Q: What does r2SCAN give for amorphous Na2Si2O5 with one added Rh atom (charge 0 e, most stable site in each amorphous cell, cell-averaged) (remark: this method missed its lab check; a learned potential made the glass)?
A: The distance from Rh to its nearest neighbor is 2.08 Å.